With r2SCAN, we obtain for AgAu₂HfZr₅ (Fmm2) (+4.5% biaxial strain parallel to (001)) a density of states within about 0.2 eV of the Fermi level of 0.640 states/eV per atom, an energy relative to the unstrained cell of 28.07 meV/atom and a mean in-plane stress, positive in tension of 4.614 GPa.
Calculations on ordered LiTa₀.₅Nb₀.₅O₃ (R3) (+3.6% [0001]/[11̄00] shear strain) with PBE yield a mean distance to the nearest neighbour of 1.954 Å, a shortest distance from O to its first shell of neighbours of 1.897 Å and a longest distance from O to its first shell of neighbours of 2.450 Å.
With PBEsol, we obtain for CGeSi₂ (Pmn2₁) a longest distance from C to its first shell of neighbours of 1.980 Å.
With PBE+U, we obtain for CoVO2F2 (Ama2) a net moment of 0.3 μB per atom.